Calculations on MgZn3Cd2O6 [Cm] (+1% biaxial strain in the (100) plane) with r2SCAN+D3(BJ) yield a calculated band gap of 0.96 eV.